Simulation summary

Crystal & Theory & Remark & Harmonic ΔG_ads at 200 °C, 10 Pa [eV] & Harmonic ΔG_ads at 300 °C, 10 Pa [eV] & Harmonic ΔG_ads at 400 °C, 10 Pa [eV] \\
\hline
BH3 adsorbate on Pt(111) & rev-vdW-DF2 & this method missed its lab check on binding energies & -1.26 & -1.01 & -0.77 \\
CpH/Rh(100) & rev-vdW-DF2 & this method missed its lab check on binding energies & -1.32 & -1.04 & -0.77 \\